First-principles data

We ran PET-MAD-S 1.6 (machine-learned potential) on NbMoSi3C5 [Cm] and found that its V/N is 11.6 Å3/atom.
When the neutral point defect Cu_i in Ge3N4 [P31c] (28-atom cell) is calculated with PBE+D3, the calculated widest band gap in the vicinity of the Fermi level is 0.946 eV and the calculated energy gap between occupied and unoccupied states is 0.000 eV.
We ran revPBE on Zn3SSe2 [Cmc21] (remark: doubtful: it includes the strain energy of another functional's geometry) and found that its formation energy per atom is -0.68 eV atom⁻¹.
We ran PBE+D3 on the (11-20) surface of CsICl2 [R-3m] (9.0 Å film) and found that its calculated band gap is 2.08 eV.